First-principles data

formula  space group  system  functional  remark  result
NaInSe₂  R3̄m  +2.4% uniaxial strain along [1-100]  DFT-PBEsol  -  energy relative to the unstrained cell 2.868 meV/atom; uniaxial stress, positive in tension 1.647 GPa
Ti₄CN₃  R3̄m  -3% biaxial strain in the (0001) plane  DFT-PBE  -  density of states within about 0.2 eV of the Fermi level 0.352 states/eV per atom; energy relative to the unstrained cell 33.29 meV/atom; mean in-plane stress, positive in tension -18.95 GPa
CuBr₂  P4/mmm  -  DFT-r2SCAN  doubtful  density of states within about 0.2 eV of the Fermi level 0.533 states/eV per atom
Mg₂GeSiO₆  R3  R3 order with 12% unlike pairs  DFT-PBE  -  volume 9.7 Å³ per atom
HfTi3O8  Cmmm  -  DFT-PBEsol  -  density 5.744 g/cm³; mean distance to the nearest neighbour 1.959 Å; lattice constant a 6.551 Å; lattice constant b 6.592 Å; lattice constant c 6.026 Å; mean distance from the Hf site to its 6 nearest neighbours 2.056 Å
FePtNi₆  Fm3̄m  -  DFT-PBE  -  net moment 0.87 μB per atom
Zr₃O  R32  -3% uniaxial strain along [11-20]  DFT (LDA)  -  calculated band gap 0.00 eV
ordered Mg₀.₅Zn₀.₅O  Pmm2  -  DFT-PBEsol  -  bulk modulus 133 GPa
BiSbSe₃  -  two-dimensional crystal, +1% biaxial strain in its plane  DFT-HSE06  doubtful  electron affinity 4.94 eV
Ga3AlAs4  Amm2  at 1.5 GPa  PET-MAD-S 1.6+D3(BJ) (machine-learned potential)  -  volume 22.0 Å³ per atom
ordered In₀.₅Sc₀.₅N  P3m1  -  PET-OMat-S (machine-learned potential)  -  shear modulus (Hill average) 50.10 GPa; Young's modulus (Hill average) 133.0 GPa; elastic constant C11 211.4 GPa; elastic constant C12 105.2 GPa; elastic constant C13 90.93 GPa; elastic constant C33 166.7 GPa
Zr₃CN₂  C2/m  C2/m order with 50% unlike pairs  PET-OMAD-S (machine-learned potential)  -  energy of formation -1.67 eV per atom